## UNiSn (F-43m, cubic)
r2SCAN results
energy of formation: -0.37 eV/atom

## K3LuBr6 (C2/c, monoclinic)
r2SCAN+rVV10 results
energy of formation: -2.03 eV/atom

## CaGa4As4 (P-3m1, trigonal)
PBE results
energy of formation: -0.49 eV/atom

## Cs3Ti4F16 (C2/m, monoclinic)
r2SCAN results
energy of formation: -3.54 eV/atom

## AlBO3 (Pbca)
r2SCAN results
energy of formation: -2.91 eV/atom

## ScMg3 (Fm-3m, cubic)
r2SCAN results
energy of formation: -0.03 eV/atom

## NbSeI (R3m)
r2SCAN+rVV10 results
energy of formation: -0.91 eV/atom

## Na2ThF6 (P321)
PBE0 results
energy of formation: -3.72 eV/atom

## CaLu2O4 (R-3m)
r2SCAN results
energy of formation: -3.61 eV/atom

## TiMo8Pt (Pmma)
PBE results
energy of formation: -0.12 eV/atom

## MnCuGe (Pnma, orthorhombic)
r2SCAN results
energy of formation: -0.11 eV/atom

## HfBCl (P-3m1, trigonal)
r2SCAN+rVV10 results
energy of formation: -1.49 eV/atom

## LuAuTe2 (P3m1, trigonal)
r2SCAN results
energy of formation: -0.87 eV/atom

## TcCl2F2 (P-421m)
r2SCAN results
energy of formation: -1.66 eV/atom

## Cs2In3Br9 (R3m, rhombohedral)
r2SCAN+rVV10 results
energy of formation: -1.31 eV/atom

## KNaPdO2 (Imm2, orthorhombic)
r2SCAN+rVV10 results
energy of formation: -1.19 eV/atom

## Li2GeAs (P-3m1, trigonal)
r2SCAN results
energy of formation: -0.53 eV/atom

## EuIr4Si3 (P4/mmm, tetragonal)
PBE results
energy of formation: -0.81 eV/atom

## RbIrTe2 (R-3m, rhombohedral)
r2SCAN results
energy of formation: -0.62 eV/atom

## LaAc2Al3 (P63/mmc, hexagonal)
r2SCAN results
energy of formation: -0.31 eV/atom

## Sr7NbSi2N9 (P21/m, monoclinic)
r2SCAN results
energy of formation: -1.24 eV/atom

## NaMn2O4 (C2/m, monoclinic)
r2SCAN results
energy of formation: -1.96 eV/atom

## Sr2CrRuO6 (C2/m, monoclinic)
r2SCAN results
energy of formation: -2.43 eV/atom

## Heusler Rh2MnGe (Fm-3m)
r2SCAN+rVV10 results
energy of formation: -0.60 eV/atom